Calculated properties

OFR2 run on BaPbCu2Te4 (space group Imma) (remark: doubtful: it includes the strain energy of another functional's geometry) finished: ΔE_mix vs. P4/nmm BaCuTe2 and P4/nmm PbCuTe2 = -7.028 meV/atom
PBEsol run on BaPb3Cu4Te8 (space group I4mm) (remark: doubtful: the cell and its end members may not have kept one structure) finished: ΔE_mix vs. P4/nmm BaCuTe2 and P4/nmm PbCuTe2 = -3.434 meV/atom